We ran PBEsol on the (110) surface of Mn2Ag2AsS6 [C2/m] (10.1 Å film) (remark: not the ground state) and found that its avg. NN distance rNN is 2.286 Å, its z_max − z_min of the slab's atomic positions is 8.410 Å and its minimum distance between any two atoms is 2.223 Å. When a (001) film of LaPdIn2 (about 11 Å thick, with Cd for the outermost In) is calculated with PBEsol, the avg. NN distance rNN is 2.849 Å, the thickness between the outermost atoms is 10.30 Å and the minimum distance d_min from a substitution site to any atom in the rest of the slab is 2.842 Å. When KGeVCl₆(112̄0) [#149] (d_slab = 13.0 Å) is calculated with HSE06, the avg. NN distance rNN is 2.426 Å, the z_max − z_min of the slab's atomic positions is 12.89 Å and the minimum distance between any two atoms is 2.214 Å. We ran r²SCAN on Hf₂ZrNbN₄(112̄0) [#187] (d_slab = 7.7 Å) and found that its avg. NN distance rNN is 2.139 Å, its z_max − z_min of the slab's atomic positions is 6.312 Å and its minimum distance between any two atoms is 1.999 Å. When InGa₂AlS₆(001) [#15] (d_slab = 12.4 Å) is calculated with HSE06, the avg. NN distance rNN is 2.276 Å, the z_max − z_min of the slab's atomic positions is 11.94 Å and the minimum distance between any two atoms is 2.171 Å. When TaCo₂B₄(010) [#71] (d_slab = 7.8 Å) is calculated with r²SCAN, the avg. NN distance rNN is 1.921 Å, the z_max − z_min of the slab's atomic positions is 6.210 Å and the minimum distance between any two atoms is 1.740 Å. When SnAs(100) [#107] (d_slab = 9.9 Å) is calculated with r²SCAN, the avg. NN distance rNN is 2.688 Å, the z_max − z_min of the slab's atomic positions is 7.835 Å and the minimum distance between any two atoms is 2.666 Å. When ZrNbAlC(101̄0) [#164] (d_slab = 8.3 Å) is calculated with r²SCAN, the avg. NN distance rNN is 2.338 Å, the z_max − z_min of the slab's atomic positions is 6.968 Å and the minimum distance between any two atoms is 2.138 Å. When Ba₂TaS₂Se₂(001) [#139] (d_slab = 16.1 Å) is calculated with r²SCAN, the avg. NN distance rNN is 2.731 Å, the z_max − z_min of the slab's atomic positions is 13.62 Å and the minimum distance between any two atoms is 2.409 Å. We ran r²SCAN on Nb₂WCN₂(112̄0) [#187] (d_slab = 8.8 Å) and found that its avg. NN distance rNN is 2.123 Å, its z_max − z_min of the slab's atomic positions is 7.303 Å and its minimum distance between any two atoms is 1.987 Å. When SrCuMnGe₂(100) [#119] (d_slab = 4.2 Å) is calculated with PBEsol, the avg. NN distance rNN is 2.544 Å, the z_max − z_min of the slab's atomic positions is 2.945 Å and the minimum distance between any two atoms is 2.394 Å. When a (100) surface slab of LaSnO (~10 Å thick, indexed on the ordered crystal's axes, outermost La replaced by Gd) is calculated with PBEsol, the avg. NN distance rNN is 2.486 Å, the thickness between the outermost atoms is 8.035 Å and the minimum distance d_min from a substitution site to any atom in the rest of the slab is 2.148 Å. We ran PBEsol on a (101̄0) surface slab of MoVC₂ (about 10 Å thick, with silicon in place of the outermost carbon) and found that its avg. NN distance rNN is 2.108 Å, its thickness between the outermost atoms is 10.32 Å and its minimum distance d_min from a substitution site to any atom in the rest of the slab is 2.515 Å. We ran r²SCAN on D0a MoNi₃(001) (d_slab = 8.8 Å) and found that its avg. NN distance rNN is 2.457 Å, its z_max − z_min of the slab's atomic positions is 7.103 Å and its minimum distance between any two atoms is 2.436 Å. We ran r²SCAN on YGa₃(0001) [#166] (d_slab = 9.2 Å) and found that its avg. NN distance rNN is 2.781 Å, its z_max − z_min of the slab's atomic positions is 6.806 Å and its minimum distance between any two atoms is 2.670 Å. When Mo₆Cr₇(101̄1) [#166] (d_slab = 4.1 Å) is calculated with PBEsol (remark: doubtful), the avg. NN distance rNN is 2.392 Å, the z_max − z_min of the slab's atomic positions is 3.331 Å and the minimum distance between any two atoms is 2.314 Å. We ran r²SCAN on the (101) surface of V3Mo2Rh [P4/mmm] (11.5 Å film) and found that its avg. NN distance rNN is 2.525 Å, its z_max − z_min of the slab's atomic positions is 10.21 Å and its minimum distance between any two atoms is 2.388 Å. When Ti₂TaNbN₄(100) [#139] (d_slab = 4.3 Å) is calculated with r²SCAN, the avg. NN distance rNN is 2.105 Å, the z_max − z_min of the slab's atomic positions is 2.542 Å and the minimum distance between any two atoms is 2.076 Å. We ran HSE06 on La₃ScO₆(010) [#38] (d_slab = 18.7 Å) and found that its avg. NN distance rNN is 2.168 Å, its z_max − z_min of the slab's atomic positions is 17.80 Å and its minimum distance between any two atoms is 1.868 Å. When a sheet of MnFeS2 [P-4m2] (4 layers) is calculated with rVV10 (remark: doubtful), the avg. NN distance rNN is 2.277 Å, the thickness between the outermost atoms is 17.96 Å and the average layer-to-layer distance is 5.123 Å. When Ba₅Mg(110) [#123] (d_slab = 6.1 Å) is calculated with r²SCAN, the avg. NN distance rNN is 4.022 Å, the z_max − z_min of the slab's atomic positions is 3.194 Å and the minimum distance between any two atoms is 3.582 Å. We ran HSE06+D3 on a two-dimensional structure of Te₂As₂S [#166] (2-layer slab) and found that its avg. NN distance rNN is 2.734 Å, its thickness between the outermost atoms is 16.01 Å and its average layer-to-layer distance is 9.672 Å. We ran r²SCAN on the (11-20) surface of BaZnGa [P63/mmc] (6.5 Å film) and found that its avg. NN distance rNN is 2.802 Å, its z_max − z_min of the slab's atomic positions is 4.487 Å and its minimum distance between any two atoms is 2.413 Å. When a (110) surface slab of RhPdZnGa (about 8 Å thick, with cadmium in place of the outermost gallium) is calculated with PBEsol, the avg. NN distance rNN is 2.540 Å, the thickness between the outermost atoms is 7.128 Å and the minimum distance d_min from a substitution site to any atom in the rest of the slab is 2.708 Å.